Simulation summary

## Al2Cu2Ge [P-3m1, no. 164], (10-10)-oriented surface
r²SCAN results
WF: 4.51 eV

## Au5Ca6Sb [Immm, no. 71], (123)-oriented surface
r²SCAN results
WF: 3.00 eV